First-principles data

β-Si₃N₄(0001) surface with 6.0 NH₂/nm² and 6.0 NH/nm², reaction N-H* + N-Si(SiCl3)Cl2* → (N)2Si(SiCl3)Cl* + HCl (later ligand exchange; following N-H* + Si2Cl6 → N-Si(SiCl3)Cl2* + HCl; the grafted Si is bonded to one NH of the surface; SiCl3 = trichlorosilyl), surface supercell of 1.50 nm²
functional: HSE06-D3(BJ)//r²SCAN+rVV10
remark: not checked against measurements
reaction energy (to the separated products, at the best site found): 0.72 eV

amorphous phase of HfAl₂O₅, reaction Hf-O + HF → Hf-F + H-O of one molecule with one Hf-O bond, at one representative 2.23 Å Hf–O bond, attacked Hf coordinated by 5 O, leaving O by 1 Al and 2 Hf at 100° and 140° to that bond
functional: rev-vdW-DF2 on r²SCAN+rVV10 geometries
remark: the same calculation in r2SCAN+rVV10 missed its lab check on reaction energies; a learned potential made the glass; other bonds change too; the search is unsure in glasses with a metal; the molecule falls apart with no barrier
reaction energy (from the free gas and the empty glass, negative if favourable): 0.44 eV

the reaction Mo(HI)(NH)* → Mo(NH)* + HI* on Mo/N-terminated β-Mo2N(001)
functional: optB88-vdW//rev-vdW-DF2
remark: this method puts whole depositions too far uphill; the program warned about an electronic state
reaction energy (each species adsorbed separately): 0.21 eV

CF₂CCHC(CF₂)O* → CFCCHC(CF₂)O* + F* on the Al-terminated θ-CuAl₂(001) surface
functional: RPBE//rev-vdW-DF2
remark: not checked against measurements
reaction energy (each species adsorbed separately): -1.94 eV

clean Ru(0001) surface, reaction Ru(EtCp)(dmpd) → C14H19Ru* + H* (by C-H scission; Ru(EtCp)(dmpd) = (2,4-dimethylpentadienyl)(ethylcyclopentadienyl)ruthenium) at a full inhibitor layer of 3-hexyne (bound by hexyne → C6H9* + ½ H2; 3.2 per nm²), supercell area of 1.57 nm²
functional: r²SCAN+rVV10
remark: not checked against measurements; a product has no bond to the surface, and might desorb
reaction energy (from the separated reactants to the adsorbed products): 0.57 eV

H-transfer step from adsorbed CH₃CHCH₂ to the Rh(111) surface, CH₃CHCH₂* → CH₂CHCH₂* + H*
functional: r²SCAN+rVV10//rev-vdW-DF2
remark: not checked against measurements; the slab's lower magnetic state isn't used
reaction energy (each species adsorbed separately): -0.47 eV

clean (100)-oriented TiN surface, reaction Ru(EtCp)(dmpd) → Ru(EtCp)* + dmpd* (Ru(EtCp)(dmpd) = (2,4-dimethylpentadienyl)(ethylcyclopentadienyl)ruthenium) at a full inhibitor layer of acetic acid (bound by AcOH → C2H3O2* + ½ H2; 5.6 per nm²), less one molecule per cell,, supercell area of 1.78 nm²
functional: optB88-vdW//r²SCAN+rVV10
remark: not checked against measurements; a product has no bond to the surface, and might desorb
reaction energy (from the separated reactants to the adsorbed products): 0.18 eV

*SiCl₂CH₃ → *SiClCH₃ + *Cl on TaSi₂(101̄2) (Si-terminated)
functional: r²SCAN+rVV10//rev-vdW-DF2
remark: not checked against measurements
reaction energy (each species adsorbed separately): -0.41 eV

a-SiO₂ (1 OH per 6 Si, Si₃₆O₇₅H₆ supercell), reaction Si-OH + NH3 → Si-NH2 + H2O of one molecule with one Si-OH bond, for a single site chosen for its low-energy transition state, bond length 1.61 Å, the Si under attack bound to 4 O and the departing O to 1 H and 1 Si at 131° to that bond
functional: PBE0-D3(BJ) on r²SCAN+rVV10 geometries
remark: the same calculation in r2SCAN+rVV10 missed its lab check on reaction energies; the glass is a bond-switching model
reaction energy (from the free gas and the empty glass, with the by-product removed to the gas, negative if favourable): 0.56 eV

clean Si(001)-2×1, reaction GeCl2(g) → GeCl2* (addition to dangling bonds; the Ge atom bridges the two sites) at neighbouring atoms of two dimers in one row (bare Si and bare Si), 2.36 nm² cell
functional: RPBE//r²SCAN+rVV10
remark: not checked against measurements; a state with two lone dangling bonds may have a lower, spin-polarized form
reaction energy (from the separated reactants to the product): -0.87 eV

CCHCHC* + O* -> CCHCC* + OH* on W (110)
functional: optB88-vdW//rev-vdW-DF2
remark: not checked against measurements
reaction energy (each species adsorbed separately): 1.32 eV

CH₃N(C)CHCN(CH)CH₃* + O* -> CH₃N(C)CHCN(C)CH₃* + OH* on Co (0001)
functional: r²SCAN+rVV10//rev-vdW-DF2
remark: not checked against measurements
reaction energy (each species adsorbed separately): -0.05 eV

the reaction acac* + CH3OH* → Hacac* + CH3O* on Ir(211), Hacac: acetylacetone (enol), acac: acetylacetonate
functional: RPBE//rev-vdW-DF2
remark: not checked against measurements
reaction energy (each species adsorbed separately): -0.01 eV

the reaction Si2Cl6* → 2 SiCl3* on Si-terminated C54-TiSi2(111)
functional: rev-vdW-DF2
remark: not checked against measurements
reaction energy (each species adsorbed separately): -1.27 eV

(0001) surface of rhenium carrying 3.8 F per nm² on the terrace, etch step *ReF5 + *F → ReF6(g) (the Re is an adatom, and takes F from the terrace), cell area 1.05 nm²
functional: r²SCAN+rVV10
remark: not checked against measurements; the product is barely a minimum
reaction energy (to the adsorbed products, before desorption): 1.37 eV

*AlH₂Br → *AlHBr + *H on Al₃Ti(110) (Al-terminated)
functional: RPBE//rev-vdW-DF2
remark: this method puts whole depositions too far uphill
reaction energy (each species adsorbed separately): 0.10 eV

reaction Mo(Cp)* → Mo* + (Cp)* on Si-terminated Mo3Si(110)
functional: optB88-vdW//rev-vdW-DF2
remark: this method puts whole depositions too far uphill
reaction energy (each species adsorbed separately): 2.08 eV

reaction (Cp)* → CHCHCHCHCH* on Si-terminated NbSi2(10-12)
functional: optB88-vdW//rev-vdW-DF2
remark: not checked against measurements
reaction energy (each species adsorbed separately): -0.27 eV

amorphous phase of Al₂SiO₅, reaction Al-O + HF → Al-F + H-O of one molecule with one Al-O bond, for a single site chosen for its low-energy transition state, bond length 1.72 Å, the Al under attack bound to 4 O and the departing O to 1 Si and 1 Al at 121° to that bond
functional: PBE0-D3(BJ) on r²SCAN+rVV10 geometries
remark: the same calculation in r2SCAN+rVV10 missed its lab check on reaction energies; a learned potential made the glass; other bonds change too; the search is unsure in glasses with a metal; the attacked bond doesn't fully break
reaction energy (from the free gas and the empty glass, negative if favourable): -1.42 eV

reaction Ta(N(CH3)2)* → Ta(CH3NCH2)* + H* on N-terminated ε-TaN(10-11)
functional: optB88-vdW//rev-vdW-DF2
remark: this method puts whole depositions too far uphill
reaction energy (each species adsorbed separately): -1.02 eV

(110) surface of molybdenum carrying 0.9 O per nm² on the terrace, etch step *MoO + *O → MoO2(g) (the Mo is an adatom, and takes O from the terrace), cell area 1.12 nm²
functional: rev-vdW-DF2//r²SCAN+rVV10
remark: not checked against measurements; its electronic state is in doubt
reaction energy (to the adsorbed product in its lowest form found): -0.05 eV

organosilicate glass (SiCOH) with CH2 as a quarter of its bridges (modelled as Si32C16O48H32), reaction Si-C + HCl → Si-Cl + H-C of one molecule with one Si-C bond, at one 1.87 Å bond picked for a low transition state, with the attacked Si bonded to 2 O and 2 C, and the leaving C to 2 H and 2 Si at angles of 109°, 110° and 111° to the bond
functional: r²SCAN+rVV10
remark: this method missed its lab check on reaction energies; the glass is a bond-switching model
reaction energy (from the free gas and the empty glass, negative if favourable): -0.07 eV

clean Cu(100) surface, reaction SiMe3(NMe2) → C5H14NSi* + H* (by C-H scission; SiMe3(NMe2) = (dimethylamino)trimethylsilane), supercell area of 1.01 nm²
functional: rev-vdW-DF2//r²SCAN+rVV10
remark: not checked against measurements
reaction energy (from the separated reactants to the adsorbed products): -0.30 eV

amorphous TiO2 with 4.1 OH per nm², reaction O-[C4H12NSi]* + HfCl4 → O-HfCl3* + [C4H12NSi]Cl* at a full inhibitor layer of bis(dimethylamino)dimethylsilane (bound by SiMe2(NMe2)2 + H* → SiC4H12N* + C2H7N; 2.0 per nm²), less one molecule per cell,, 1.46 nm² cell
functional: HSE06-D3(BJ)//r²SCAN+rVV10
remark: not checked against measurements; one patch of a glass that a learned potential made
reaction energy (from the separated reactants to the adsorbed products): -0.97 eV